First-principles data

Zr2VCN2 in P3m1
functional: r2SCAN
N(E) within ~0.4 eV of EF: 0.416 states/eV per atom